Calculated properties

Crystal	System	Functional	Remark	Result
amorphous In-Zn oxide (In:Zn = 2:1)	In atom (bonded to 6 O; 2.93 Å from the defect) at an O vacancy holding two H (charge +2; as one H on metal and a hydroxyl; the missing O was bonded to 4 In; nearest metals In at 2.1 Å, In at 2.3 Å, In at 2.3 Å, In at 2.7 Å and Zn at 3.7 Å)	HSE06 on r2SCAN geometries	such values missed their lab check, which had only other elements; a learned potential made the glass	quadrupole coupling C_Q of ¹¹⁵In -217 MHz
amorphous In-Ga oxide (In:Ga = 2:1)	In atom (bonded to 5 O and 1 H; to 6 O without the defect; 2.02 Å from the defect) at an O vacancy holding one H (charge +1; as H on metal; the missing O was bonded to 2 In and 2 Ga; nearest metals Ga at 2.0 Å, In at 2.0 Å, In at 2.2 Å, Ga at 2.5 Å and Ga at 3.7 Å)	LAK on r2SCAN geometries	such values missed their lab check, which had only other elements; a learned potential made the glass	quadrupole coupling C_Q of ¹¹⁵In -113 MHz
amorphous ternary oxide containing indium and gallium in a mole ratio of 3 to 1	In atom (bonded to 6 O; 3.54 Å from the defect) at an O vacancy holding one H (charge +1; as H on metal; the missing O was bonded to 3 In and 1 Ga; nearest metals Ga at 2.0 Å, In at 2.1 Å, In at 2.2 Å, In at 2.4 Å and In at 3.6 Å)	LAK on r2SCAN geometries	such values missed their lab check, which had only other elements; a learned potential made the glass; the sign means little, as η is near 1	quadrupole coupling C_Q of ¹¹⁵In 210 MHz
amorphous ternary oxide containing indium and zinc in a mole ratio of 5 to 1	In atom (bonded to 5 O; 3.15 Å from the defect) at an O vacancy with one H 3.7 Å away (charge -1; as H on metal; the missing O was bonded to 3 In; the metals nearest to the vacant site are In at 1.9 Å, In at 2.0 Å, In at 2.4 Å, In at 2.7 Å and Zn at 4.0 Å)	HSE06 on r2SCAN geometries	such values missed their lab check, which had only other elements; a learned potential made the glass; the structure isn't a minimum in HSE06; it may ionize in a larger cell; metals trap two of the electrons, and in HSE06 such forms are almost never as stable as charge +1	quadrupole coupling C_Q of ¹¹⁵In 334 MHz
In-Ga-Zn oxide (amorphous, 2:3:1 metal atomic ratio)	In atom (with a share of the trapped electrons; neighbours O at 2.13, 2.16, 2.41 and 2.50 Å; nearest metal In at 2.92 Å; 2.57 Å from the defect) at interstitial H (charge -1; as a hydroxyl; nearest metals Ga at 2.4 Å, Ga at 2.5 Å, In at 2.6 Å, Ga at 2.7 Å and In at 2.9 Å)	HSE06 on r2SCAN geometries	such values missed their lab check, which had only other elements; a learned potential made the glass; it may ionize in a larger cell; metals trap two of the electrons, and in HSE06 such forms are almost never as stable as charge +1	quadrupole coupling C_Q of ¹¹⁵In 278 MHz; field-gradient asymmetry η 0.81
In-Ga-Zn oxide (amorphous, 3:2:1 metal atomic ratio)	In atom (bonded to 6 O at 2.07 to 2.50 Å), defect-free, melt-quenched sample 6	HSE06 on r2SCAN geometries	such values missed their lab check, which had only other elements; a learned potential made the glass	quadrupole coupling C_Q of ¹¹⁵In -267 MHz
a-In2O3	In atom (bonded to 5 O; 3.61 Å from the defect) at an O vacancy (charge 0; the missing O was bonded to 4 In; nearest metals In at 1.9 Å, In at 2.0 Å, In at 2.4 Å, In at 2.5 Å and In at 3.6 Å)	HSE06 on r2SCAN geometries	such values missed their lab check, which had only other elements; a learned potential made the glass; it may ionize in a larger cell	quadrupole coupling C_Q of ¹¹⁵In 216 MHz
In-Ga-Zn oxide (amorphous, 10:1:1 metal atomic ratio)	In atom (bonded to 5 O; 3.05 Å from the defect) at an O vacancy holding two H (charge 0; as two H on metals; the missing O was bonded to 3 In and 1 Ga; nearest metals Ga at 1.8 Å, In at 2.3 Å, In at 2.4 Å, In at 2.5 Å and In at 3.6 Å)	r²SCAN	such values missed their lab check, which had only other elements; a learned potential made the glass; includes a lasting rearrangement of the glass	quadrupole coupling C_Q of ¹¹⁵In 190 MHz; field-gradient asymmetry η 0.68